| Compound | Space group | Case | Theory | Surface broken bond density Db [per nm²] | Elastic stiffness C′_33 (x′_3 along the plane normal) [GPa] |
|---|---|---|---|---|---|
| TiO2 | No. 136 | cleavage along the (001) plane, rutile-type, interlayer spacing 1.48 Å at the cleavage plane, Ti and O in the top layer of each surface | r²SCAN | 18.9 | 517 |